Calculated properties

We ran EAM (force field) on the (010) facet of Co1 Fe1 Ni1 [Imm2, orthorhombic] (7.0 Å film) and found that its surface formation energy is 1.85 J/m2.

We ran DFT (PBEsol) on MgCdHgO3 [Cm] and found that its mean atomic volume is 15.0 Å3/atom.

We ran DFT (PBE) on MgZnSnO4 [Pmc21] and found that its directionally averaged hole effective mass (harmonic mean) is 3.030 mₑ.

We ran rSCAN on the (100) facet of Hf1 O4 Ti1 [I-4m2, tetragonal] (3.9 Å film) and found that its ionization potential (IP) is 7.57 eV.

When a neutral vanadium vacancy in C2 Ta1 V1 [R-3m, rhombohedral] (28-atom cell, from the pure elements) is calculated with DFT (PBE), the ΔE_f is 4.41 eV.

When the (111) surface of L12 Fe3Pt [Pm-3m] (4.2 Å film) is calculated with DFT (PBEsol), the average DOS within approximately ±0.2 eV of the Fermi level is 1.280 states/eV per atom, the spin polarization near E_F is -63.73 % and the highest spin magnetic moment among all atomic sites is 2.777 μ_B.

When S substituting for Te in rock-salt BaTe [Fm-3m] (1 in 16) is calculated with HSE06@PBE, the calculated maximum bandgap in the neighbourhood of the Fermi energy is 2.267 eV and the calculated energy gap between occupied and unoccupied states is 2.267 eV.

When Ni1 Pt1 Si1 [P-62m, hexagonal] is calculated with DFT (r2SCAN) (remark: doubtful: it includes the strain energy of another functional's geometry), the energy of mixing ΔE_mix (reference states: Pt2Si and Ni2Si, both in space group P-62m) is 20.61 meV per atom.

We ran DFT (PBE) on Al1 Ga1 In1 O6 Sc1 [R3, rhombohedral] and found that its ΔH_f is -2.42 eV per atom.

We ran PBE+D3(BJ) on Mo2SeS3 [Cm] and found that its average interlayer spacing is 6.111 angstrom.

When a neutral zinc-on-magnesium antisite defect in Ag1 Mg2 Zn1 [Fm-3m, cubic] (32-atom cell, from the pure elements) is calculated with DFT (PBE), the ΔE_f is 0.40 eV.

When the (110) facet of C [Fd-3m, cubic] (20.1 Å film, hydrogen-capped) is calculated with revPBE+D3(BJ), the calculated band gap is 1.90 eV. As measured, bulk C (diamond, Fd-3m) has a band gap of 5.5 eV (bulk).